Calculated properties

* Ga<sub>3</sub>In<sub>2</sub>Ge in Pm: HISS (remark: doubtful: the cell and its end members may not have kept one structure) mixing energy relative to InGa<sub>2</sub> and InGe<sub>2</sub> in the I4/mmm structure -3.514 meV/atom